1. zinc sulfide (ZnS) (P3m1): PBE0@PBE theoretical maximum gap around the Fermi energy 3.954 eV, theoretical energy gap between occupied and unoccupied states 3.954 eV; vs experiment: ZnS (zincblende, F-43m): band gap 3.54 eV (300 K, direct)